Simulation summary

Compound, Symmetry, Case, Method, Result
CaNi4AsP2, P4/mmm, "neutral As-on-P antisite, 32-atom cell, from the pure elements", DFT (PBEsol), formation energy 0.68 eV
SrPtO3, Cmcm, "(110) surface, 9.2 Å film", DFT (PBEsol), work function 4.48 eV